HSE06 gives the C vacancy in diamond (C) (in the q = +2 charge state) (remark: from a small supercell, whose images affect the defect strongly; a lower structure may have been missed; this charge state may not be the stable one) a vacancy–C distance (4 nearest C atoms) of 1.69 angstrom. r²SCAN + one-dimensional multiphonon theory with HSE06 coupling predicts that S on O's site in MgO (space group Fm-3m) (net spin 1 μB at charge +1 and 0 μB at charge 0) (remark: from an extrapolated curve; such values missed their lab check badly, and real capture can be far faster) has a σ_p(T = 300 K) for direct multiphonon capture of a hole at a defect of charge 0 of 2e-16 cm². CCSD(T)//ωB97X-D3(BJ) predicts that dissociative ionization of gaseous InCl2(NH3) to InCl2⁺ + NH3 + 2e⁻ by electron impact (remark: not checked against measurements) has a thermochemical reaction threshold ΔE(0 K) of 9.01 eV. r²SCAN+rVV10 predicts that the etch step *RuO3 + *Cl → RuO3Cl(g) (the Ru is an adatom, and takes Cl from the terrace) on Ru(0001) with 6.0 Cl/nm² on the terrace (lateral cell area of 1.01 nm²) (remark: not checked against measurements) has a ΔE_reaction (product adsorbed, most stable form found) of 0.43 eV. PBEsol gives the band of the rock of CH3 bonded to C (the 2nd highest in wavenumber of 4 such; 4 modes per cell) at the reacting site after the step O-H* + Mo(NtBu)2(NMe2)2 → O-Mo(NtBu)2(NMe2)* + HNMe2 on hydroxylated α-cristobalite SiO2(101) (single silanols, 4.9 OH/nm²) (lateral cell size 1.6 nm²) (remark: not checked against measurements; the product may have lower forms) a surface-normal component of the infrared intensity per cell of 2.2 km/mol. LAK on r²SCAN geometries gives an O atom (bonded to 1 In, 1 Ga and 1 Zn; 2.73 Å from the defect) at an O vacancy (charge +2; the missing O was bonded to 1 In, 1 Ga and 2 Zn; nearest metals Zn at 1.8 Å, Zn at 1.8 Å, Ga at 2.7 Å, In at 3.0 Å and Zn at 3.0 Å) in non-crystalline InGaZnO4 formed by cooling at 3 kelvin per picosecond (remark: such values missed their lab check; a learned potential made the glass; includes a lasting rearrangement of the glass; the sign means little, as η is near 1) an oxygen-17 quadrupolar coupling C_Q of -4.53 MHz. rev-vdW-DF2 gives Rh(cyclo[CH2CHCHCHCHCH])(EtCp) adsorbed on Rh(211) (remark: a bond is so stretched that an adsorbate may be little more than its pieces; some starts fell apart, so it may be short-lived) a shortest Rh_ads–Rh_surf distance of 2.57 angstrom, a nearest surface Rh distance from adsorbate C of 2.13 angstrom, a longest C-C bond length in the adsorbate of 1.53 angstrom and a d(Rh–C) in the adsorbate of 2.10 angstrom. PBE0-D3(BJ) gives the gas-phase reaction Se(OEt)2 + NH3 → Se(NH2)(OEt) + EtOH (remark: not checked against measurements) a ΔH(298 K) of reaction of -7.4 kJ mol⁻¹ and an entropy of reaction, ΔS_rxn (T = 298 K, P = 1 bar) of 27 J/(mol K). HSE06 gives interstitial H near the Al2O3/GaN(0001) interface (Ga-face (0001) GaN against a-Al2O3, interface 1, 5.1 Å into the amorphous side, neighbours 1 O (charge +1) or 1 Al (charge -1)) (remark: one site in one model; the H stays a proton, with its electrons on the stack's own atoms) a net spin polarization N↑ − N↓ in charge state 0 of 1 μ_B, a H–O bond length, the shortest bond of the H atom, in charge state 0 of 1.03 angstrom, an intrinsic atomic orbital charge, H atom, q = 0 of 0.30 e and a maximum Hirshfeld spin moment on a single atom (Al), charge state 0 of 0.31 μ_B. r²SCAN with spin–orbit coupling + Boltzmann transport with a constant mean free path predicts that SrHg2 (space group P6/mmm) (r2SCAN structure) (remark: the same calculation in r2SCAN missed its lab check; the lattice has imaginary phonons at 295 K in one or more functionals; a component's sign depends on the scattering that is assumed) has a low-field ordinary Hall constant at 295 K for a field applied along the a direction (positive if hole-like) of -0.089 ×10⁻¹⁰ m³/C, a R_H (ordinary, B → 0, B ∥ c, T = 295 K, negative if electron-like) of 9.24 ×10⁻¹⁰ m³/C and a direction-averaged ordinary low-field Hall coefficient R_H at 295 K (negative for electrons) of 3.02 ×10⁻¹⁰ m³/C. HSE06 gives ZrO2:(Al,F) in the polar Pca2₁ phase, 3.12% cation-site Al and 1.56% anion-site F (0 GPa, Zr31AlO63F quasirandom supercell, single configuration) (remark: not checked against measurements) an isotropic aggregate bulk modulus, (K_V + K_R)/2 of 199 GPa and a shear modulus G (VRH) of 103 GPa. harmonic transition-state theory on rev-vdW-DF2 predicts that AlHF2(ads) → AlF2(ads) + H(ads) on the Ir(111) surface (remark: this method missed its lab check on barriers; no saddle was found on the path) has a log10 k_b (s⁻¹ per site, unit coverages) at 300 °C of 13.0 and a log10 of the reaction probability per gas-surface collision at 300 °C of 0.0. r²SCAN-D4/SMD//B3LYP-D4 gives aqueous-phase Si–Ge bond scission by OH⁻ in the Si(OSiH3)3-GeH3 model cluster for SiGe under native oxide (1 M etchant, 3 more waters treated explicitly, associative channel) (remark: this method missed its lab check; ωB97M-V's barriers for Ge and SiGe are far above those from measured etch rates) an activation free energy at 25 °C (largest rise from the reactants or any earlier minimum) of 41.9 kJ mol⁻¹ and a base-10 logarithm of the per-bond Eyring rate in s⁻¹ at 25 °C and an etchant concentration of 1 mol L⁻¹ of 5.5. harmonic transition-state theory on rev-vdW-DF2 gives the reaction Ni(EtCp)2* → Ni(cyclo[C(CHCH3)CHCHCHCH])(EtCp)* + H* on Ni/Si-terminated NiSi(111) (remark: this method missed its lab check on barriers) a log10(k_1/s⁻¹), forward step, T = 200 °C of 4.9, a log10(k_1/s⁻¹), forward step, T = 300 °C of 6.5, a log10(k_1/s⁻¹), forward step, T = 400 °C of 7.6, a log10 k_b (s⁻¹ per site, unit coverages) at 300 °C of -7.2 and a log10 of the reaction probability per gas-surface collision at 300 °C of 0.0. r²SCAN gives Al-doped tetragonal (P42/nmc) Hf0.5Zr0.5O2 with Al on 6.25% of cation sites and compensating vacancies on 1.56% of O sites (in-plane lattice fixed to the polar phase's (001) plane at -2% biaxial strain, most stable orientation of this phase, one Hf15Zr15Al2O63 special quasirandom structure) (remark: not checked against measurements) a pseudocubic short-axis length of 4.929 angstrom, an intermediate-length cell edge in the pseudocubic setting of 5.115 angstrom and a longest pseudocubic lattice parameter of 5.155 angstrom. r²SCAN-D4//ωB97X-D3(BJ) predicts that gaseous Sn(dmamp) (name: (1-dimethylamino-2-methyl-2-propoxo)tin) (remark: not checked against measurements) has an ionization energy without geometry relaxation of 5.50 eV, an adiabatic IP of 5.38 eV, an adiabatic electron affinity (rearranged anion) of 0.56 eV and a VDE of the anion after isomerisation of 1.21 eV. r²SCAN+rVV10//rev-vdW-DF2 gives C6H6-covered N/Ti-terminated TiN(100) (simulation cell of 1.07 nm² in the surface plane) (remark: not checked against measurements) an average adsorption energy per adsorbate at a coverage of 0.9 nm⁻² (negative if bound) of -0.78 eV, an average adsorption energy per adsorbate at a coverage of 1.9 nm⁻² (negative if bound) of -0.77 eV and an average adsorption energy per adsorbate at a coverage of 2.8 nm⁻² (negative if bound) of -0.77 eV. HISS + transition-state theory with r²SCAN prefactors predicts that V_O defect in amorphous Ga-Zn oxide, Ga/Zn = 1/2 (156-atom supercell, sample 2) (remark: a learned potential made the glass; not checked against measurements; corrected for the glass's own relaxation) has a log10 of the defect diffusion coefficient in cm²/s for charge state +2 at 100 °C of -28.6, a log10 of the defect diffusion coefficient in cm²/s for charge state +2 at 200 °C of -23.2, a log10 of the defect diffusion coefficient in cm²/s for charge state +2 at 300 °C of -19.7 and a log10 of the defect diffusion coefficient in cm²/s for charge state +2 at 400 °C of -17.2. a mean-field microkinetic model on optB88-vdW//rev-vdW-DF2 (worse than guessing on published processes) predicts that thermal ALD of RuAl on Al-terminated RuAl(100) from Ru(acac)3, then Al(CH3CH(CH2)CH3)3 (doses: 10 Pa for 2 s then 100 Pa for 10 s, with 5 s purges, acac: acetylacetonate) (remark: this model missed its lab check; the model has no sink for the precursor's carbon, so any that stays limits growth; saturation is unsure, as dense layers rebuild the surface; no growth of RuAl, with solid Al2O3 favoured; that may be false, as this functional puts deposition too far uphill; the co-reactant alone keeps depositing its own metal; not yet steady) has a net growth per cycle (GPC) of Al at 200 °C of 0.66 atoms/nm² and a net growth per cycle (GPC) of Ru at 200 °C of 0.029 atoms/nm². r²SCAN+rVV10 predicts that the reaction B-N + H2 → B-H + H-N of one molecule with one B-N bond in amorphous sp²-bonded BN (at one 1.48 Å bond picked for a low transition state, with the attacked B bonded to 3 N, and the leaving N to 3 B at angles of 102° and 143° to the bond, with the molecule beside it, before it reacts) (remark: the glass is a bond-switching model) has an internuclear distance r between the attacked boron and the leaving nitrogen of 1.48 angstrom, an internuclear distance r between the target boron and the molecule's hydrogen atom that attacks it of 4.46 angstrom, a H(attacking)–H(transferred) distance of 0.75 angstrom and a N···H distance (leaving atom to transferred atom) of 5.70 angstrom. r²SCAN+rVV10 gives the reaction Hf(OtBu)4 → C16H35HfO4* + H* (by C-H scission; Hf(OtBu)4 = tetrakis(tert-butoxo)hafnium) at a full inhibitor layer of butylphosphonic acid (bound by BuPO3H2 → PC4H10O3* + ½ H2; 5.4 per nm²), less one molecule per cell, on Cu(111) (clean surface) (lateral cell area: 1.48 nm²) (remark: not checked against measurements; a surface atom is drawn up, over an unknown barrier; from a constrained structure, not a true saddle; the inhibitors move aside, over an unknown barrier; the reference layer relaxed to a lower form) a TS energy relative to separated reactants of 2.69 eV, an activation barrier from the adsorbed state of 3.46 eV and a shift of the transition-state energy by the inhibitor, inhibited less uninhibited surface, each at its best site of 3.03 eV. PBEsol on r²SCAN geometries predicts that the twinned slab bounded by two (111) twin boundaries three interplanar spacings apart in cubic CdSe (space group F-43m, no. 216) (both interfaces combined) has an electron potential energy discontinuity at the fault, positive if higher on the cation-face side of 0.046 eV. scalar-relativistic CCSD(T) gives an isolated pair of neutral Ti and Pd atoms (lowest electronic state found, relative to the separate atoms) (remark: not checked against measurements; less sure, as one determinant describes the pair poorly) an interatomic potential at 2 Å of -1.815 eV. r²SCAN + Boltzmann transport with a constant relaxation time gives hexagonal LuPtP (space group P-6m2, no. 187) (structure optimized with r2SCAN) (remark: this method missed its lab check on Hall coefficients for a constant mean free path; the lattice has imaginary phonons at 295 K in one or more functionals; a component's sign depends on the scattering that is assumed) a low-field ordinary Hall constant at 295 K for a field applied along the a direction (positive if hole-like) of 0.265 ×10⁻¹⁰ m³/C, a R_H (ordinary, B → 0, B ∥ c, T = 295 K, negative if electron-like) of 12.8 ×10⁻¹⁰ m³/C and a direction-averaged ordinary low-field Hall coefficient R_H at 295 K (negative for electrons) of 4.45 ×10⁻¹⁰ m³/C. HSE06 on r²SCAN geometries predicts that an O atom (bonded to 2 In, 1 Ga and 1 Zn; 3.50 Å from the defect) at interstitial H (charge -1; as a hydroxyl; nearest metals Zn at 2.3 Å, Ga at 2.4 Å, Zn at 2.7 Å, In at 2.8 Å and Ga at 2.8 Å) in amorphous In-Ga-Zn oxide (In:Ga:Zn = 3:1:2) (remark: such values missed their lab check; a learned potential made the glass; it may ionize in a larger cell; metals trap two of the electrons, and in HSE06 such forms are almost never as stable as charge +1; includes a lasting rearrangement of the glass) has an oxygen-17 quadrupolar coupling C_Q of -2.01 MHz. r²SCAN+rVV10//rev-vdW-DF2 gives the reaction Mo((CH3)3CN)* + O* → Mo(CH3C(CH2)(CH3)N)* + OH* on Mo(111) (remark: this method puts whole depositions too far uphill) a reaction energy for separately adsorbed reactants and products of 0.46 eV. ωB97M-V/SMD//B3LYP-D4 gives the third transition state in the aqueous cleavage of the Si-Si bond of SiH2(OH)-Si(OH)3 (a cluster model of silicon) by F⁻ (3 further explicit waters, etchant at 1 mol/L, associative path; at this point: 2 H transfers) a charge of the central Si in Knizia's intrinsic atomic orbital scheme of 1.43 e and an IAO atomic charge on the departing Si atom of 1.15 e. scalar-relativistic r²SCAN gives an isolated neutral B–Pt atom pair (lowest electronic state found, positive when Pt carries the partial positive charge) a dipole moment with the atoms 0.2 Å apart of 0.35 D, a dipole moment with the atoms 0.25 Å apart of 0.23 D, a dipole moment with the atoms 0.3 Å apart of -2.02 D, a dipole moment with the atoms 0.35 Å apart of -2.15 D, a dipole moment with the atoms 0.4 Å apart of -1.97 D and a dipole moment with the atoms 0.45 Å apart of -1.81 D. scalar-relativistic Hartree-Fock predicts that an isolated neutral Ge–As atom pair (lowest state found, referenced to the free atoms) (remark: not checked against measurements) has an interatomic potential at 2 Å of -0.114 eV. ωB97M-V/SMD//B3LYP-D4 with 12 explicit outer waters plus a DLPNO-CCSD(T) correction found without them gives aqueous dissociation ([Bi(H2O2)(OH)(H2O)4]^2+ = [Bi(HO2)(OH)(H2O)3]^+ + H2O + H^+) (ligand, in any protonation state: peroxide) (remark: the same calculation in ωB97M-V/SMD missed its lab check; the method's mean absolute error on like measurements is 1.9 log units) a pK_a at 25 °C of 0.6. r²SCAN+rVV10 predicts that polar orthorhombic (Pca21) HfO2 with Si on 6.25% of the cation sites ((001) film at -1% biaxial strain, one quasi-random Hf30Si2O64 cell, uniform polarization reversal through the tetragonal structure) (remark: not checked against measurements; the tetragonal structure is distorted) has a transition-state energy for polarization switching, relative to the initial polar state of 51.4 meV per formula unit, an energy difference between the reversed and initial states at fixed dopant positions of 11.3 meV per formula unit and a spontaneous polarization P_s (half the switched charge along c) of 47.2 μC cm⁻². r²SCAN+rVV10 gives Ca-doped wurtzite Al0.75Sc0.25N with 12.5% cation substitution and compensating N vacancies on 4.17% of N sites (no applied stress, one quasirandom Al30Sc12Ca6N46 supercell, single-domain homogeneous reversal by way of the h-BN-type structure) (remark: includes an atom's hop to another site) a volume per cation at the transition state of 22.81 Å^3, a c/a at the transition state of 1.265 and a calculated bandgap energy (at the transition state) of 0.7 eV.